Computed values

## a free-standing (001) film of 3 cation layers cut from polar orthorhombic (Pca21) ZrO2, polar axis c, with 2 H2O taken up on each face and 1 × (H⁺ taken off on the positive face and H⁺ added on the negative face) per 27 Å² cell
HSE06 on r²SCAN+rVV10 geometries results
remark: not checked against measurements; sensitive to the arrangement of H; the k-mesh can miss a band edge
electron affinity (from the bulk band edge, polarization's positive face): 1.40 eV
electron affinity (from the bulk band edge, polarization's negative face): 1.02 eV

## M-phase (P21/c) Hf₀.₅Zr₀.₅O₂ (1̄01) film with 5 layers of metal ions and vacuum on both sides, Hf and Zr in alternate planes, bare
HSE06 on r²SCAN+rVV10 geometries results
remark: not checked against measurements; the k-mesh can miss a band edge
electron affinity (from the bulk band edge, face with the higher vacuum level): 2.45 eV
electron affinity (from the bulk band edge, face with the lower vacuum level): 2.41 eV

## M-phase (P21/c) HfO₂ (001) film with 6 layers of metal ions and vacuum on both sides, with 1 × (O replaced by 2 Cl) on each face per 26 Å² cell
r²SCAN+rVV10 results
remark: not checked against measurements; the k-mesh can miss a band edge
electron affinity (from the bulk band edge, mean of both faces): 3.84 eV

## 4-cation-layer brookite TiO₂(001) slab in vacuum, indexed on a 9.2 × 5.4 × 5.1 Å cell, bare
one-shot HSE06 on r²SCAN+rVV10 orbitals and geometries results
remark: not checked against measurements; one-shot gaps come out too wide in this compound; the k-mesh can miss a band edge
electron affinity (mean of both faces): 3.76 eV
computed band gap (counting any surface states): 4.19 eV

## 2-cation-layer α-Ga₂O₃(112̄0) slab (corundum, R3̄c) in vacuum, indexed on a 5.0 × 5.0 × 13.4 Å cell, bare
one-shot HSE06 on r²SCAN+rVV10 orbitals and geometries results
remark: not checked against measurements; it may have no barrier to the lower form; only metastable; the k-mesh can miss a band edge
electron affinity (from the bulk band edge, mean of both faces): 4.53 eV

## freestanding (101̄0)-oriented film of wurtzite ZnO (P63mc, 6 cation layers thick), at +2% biaxial strain, bare
one-shot HSE06 on r²SCAN+rVV10 orbitals and geometries results
remark: not checked against measurements; the k-mesh can miss a band edge
electron affinity (from the bulk band edge, mean of both faces): 4.72 eV